Calculated properties

Calculations on trigonal PtAgRbF6 in No. 149 with r²SCAN yield a shortest Pt–F bond length of 1.95 Å, a shortest Ag–F bond length of 2.45 Å and a shortest Rb–F bond length of 2.81 Å.
Calculations on tetragonal GaRh2LaP in No. 129 with r²SCAN yield an average QTAIM atomic volume of La of 19.8 Å3, an average QTAIM atomic volume of Rh of 18.6 Å3, an average QTAIM atomic volume of Ga of 15.2 Å3 and an average QTAIM atomic volume of P of 15.9 Å3.